Calculated properties

Sn-on-In substitutional defect near the amorphous HfO₂/amorphous In₃GaZn₂O₈ heterointerface, at a depth of 3.1 Å in amorphous In₃GaZn₂O₈ from interface 1 by DFT (r2SCAN) (remark: one site in one model; shallow levels aren't counted) -> stable charge q between the valence and conduction band edges of a-In₃GaZn₂O₈ 1 e
V_O + 2 F near the a-Al₂O₃/a-In₃GaZn₂O₈ interface, at a depth of 2.6 Å in amorphous In₃GaZn₂O₈ from interface 1 by hybrid DFT (HSE06) (remark: one site in one model; shallow levels aren't counted) -> stable charge q between the valence and conduction band edges of a-In₃GaZn₂O₈ 0.00 e